With LDA, we obtain for Ga4PAs3 (Pmm2) an energy of formation of -0.35 eV per atom.
With PBE, we obtain for W3MnNi2C (Fd-3m) an energy of formation of -0.06 eV per atom.
Calculations on ZrAgGe (I4/mmm) with PET-OMat-S (machine-learned potential) yield an energy of formation of -0.47 eV per atom.
Calculations on In2Ge4O11 (P-1) with LDA (remark: doubtful: it includes the strain energy of another functional's geometry) yield an energy of formation of -1.70 eV per atom.
Calculations on CoPtF4 (Cmmm) with PBE (remark: doubtful: the run may have ended in a false, metastable or unconverged electronic or spin state) yield an energy of formation of -1.14 eV per atom.
Calculations on YAP (yttrium orthoaluminate) with LDA (remark: doubtful: it includes the strain energy of another functional's geometry) yield an energy of formation of -3.74 eV per atom. In the lab, it shows a formation enthalpy of -1813.4 kJ/mol (perovskite, 298 K).
Calculations on Bi2YAlO6 (P4/mmm) with MACE-MPA-0 (machine-learned potential) yield an energy of formation of -1.97 eV per atom.
With PBE, we obtain for BaAu2Se2 (I4/mmm) an energy of formation of -0.66 eV per atom.
Calculations on Ga2AlPAs2 (P3m1) with PBE yield an energy of formation of -0.43 eV per atom.
Calculations on NbTiCoSi2 (I-4m2) with PBE yield an energy of formation of -0.34 eV per atom.
With optB86b-vdW, we obtain for CoMnCTe (Pmn21) (remark: doubtful: it includes the strain energy of another functional's geometry) an energy of formation of 0.21 eV per atom.
Calculations on Hf2ZrTiSi4 (Pm) with revPBE (remark: doubtful: it includes the strain energy of another functional's geometry) yield an energy of formation of -0.81 eV per atom.
Calculations on Mo3NbC3Si (Immm) with LAK (remark: doubtful: it includes the strain energy of another functional's geometry) yield an energy of formation of 0.35 eV per atom.
Calculations on HfSnGe2O8 (Cm) with r2SCAN (remark: doubtful: it includes the strain energy of another functional's geometry) yield an energy of formation of -2.21 eV per atom.
Calculations on delta-tungsten carbide with PBEsol yield an energy of formation of -0.25 eV per atom. When it is measured, the formation enthalpy is -40 kJ/mol (α, single crystal).
Calculations on In2AsSb (P-4m2) with r2SCAN yield an energy of formation of -0.29 eV per atom.
With PET-OMAD-S (machine-learned potential), we obtain for YGa2N3 (P-3m1) an energy of formation of -0.63 eV per atom.
With MACE-MPA-0 (machine-learned potential), we obtain for Hf2TiNb2N5 (Immm) an energy of formation of -1.48 eV per atom.
With PW91, we obtain for Ba2HfS4 (I4/mmm) (remark: doubtful: it includes the strain energy of another functional's geometry) an energy of formation of -1.98 eV per atom.
With rVV10, we obtain for HgSbSe2 (R-3m) (remark: doubtful: it includes the strain energy of another functional's geometry) an energy of formation of -0.14 eV per atom.
Calculations on LaVO2S (P4/mmm) with PBE (remark: not the ground state) yield an energy of formation of -2.19 eV per atom.
Calculations on BaSnPCl (R3m) with PBEsol yield an energy of formation of -1.17 eV per atom.
Calculations on cubic germanium telluride with LDA (remark: doubtful: it includes the strain energy of another functional's geometry) yield an energy of formation of -0.04 eV per atom. Measurements on GeTe (R3m) find a formation enthalpy of -33.4 kJ/mol (298 K).
With PBE, we obtain for DyNi4B (P6/mmm) an energy of formation of -0.50 eV per atom.
With MACE-MPA-0 (machine-learned potential), we obtain for ZrTaSi2 (Pmmm) an energy of formation of -0.35 eV per atom.
Calculations on Cs2HfCl3I3 (R3m) with PBEsol yield an energy of formation of -1.77 eV per atom.
Calculations on Tl2ClBr (P4mm) with AM05 (remark: doubtful: it includes the strain energy of another functional's geometry) yield an energy of formation of -0.85 eV per atom.
Calculations on H2FeSeO5 (C2/c) with PBE yield an energy of formation of -0.83 eV per atom.
Calculations on MoReSe4 (Cm) with LDA yield an energy of formation of -0.38 eV per atom.
With MACE-MPA-0 (machine-learned potential), we obtain for IrNiGeSi (Pmc21) an energy of formation of -0.42 eV per atom.
With rSCAN, we obtain for NbMoN2 (P-6) (remark: doubtful: it includes the strain energy of another functional's geometry) an energy of formation of -0.86 eV per atom.
With TPSS, we obtain for In3NPAs (P3m1) (remark: doubtful: it includes the strain energy of another functional's geometry) an energy of formation of 0.06 eV per atom.